First-principles data

PBE+D3(BJ) predicts that Al3Te4 (Fd-3m) (remark: doubtful: it includes the strain energy of another functional's geometry) has a formation enthalpy of -0.29 eV/atom. PBEsol predicts that InGaAlAs3 (P3m1) has a formation enthalpy of -0.28 eV/atom. MACE-MPA-0 (machine-learned potential) predicts that Sc2AlGa3N6 (Cm) has a formation enthalpy of -0.84 eV/atom. PBE predicts that Li3SbO4 (Pmn21) has a formation enthalpy of -1.84 eV/atom.